[r2SCAN+U] pyrochlore Lu2V2O7, (110) slab: IP = 4.97 eV
[DFT-r2SCAN] intermetallic DyPtIn (Pnma): G = 30 GPa, Young's modulus of elasticity = 83 GPa
[DFT-r2SCAN] intermetallic LaNdAl6 (P-6m2): particle elongation (Gibbs–Wulff construction) = 1.2, particle flatness (Wulff model) = 1, largest {hkl} Wulff area fraction = 46 %, area-weighted mean surface energy from the Wulff construction = 1.17 J m-2, formation energy of a 5 nm nanoparticle = -0.280 eV/atom, equilibrium morphology sphericity = 0.95
[DFT-r2SCAN] Pd2MnSn (Fm-3m): lowest antisite pair formation energy = 1.02 eV
[r2SCAN+rVV10] Ge4S9 (Pca21): G = 10 GPa, Young's modulus of elasticity = 25 GPa
[r2SCAN with spin-orbit coupling] CdInSbTe (R3m): r2SCAN valence-band split-off energy = 0.690 eV, r²SCAN spin-splitting energy ΔE at the VBM = 0.000 meV, linear spin-splitting coefficient at the valence band maximum (r2SCAN) = 0.03 eV Å, Rashba contribution to the spin texture at the valence band edge (r2SCAN) = 0.00 %, r²SCAN spin-splitting energy ΔE at the CBM = 11 meV
[DFT-r2SCAN] GaVO4 (gallium vanadium oxide) (I-4), (301) slab (remark: may be polar): E_surf = 0.82 J m-2
[r2SCAN+U+rVV10] Bi2FeO6 (bismuth iron oxide) (P321), (11-21) slab: E_surf = 0.92 J m-2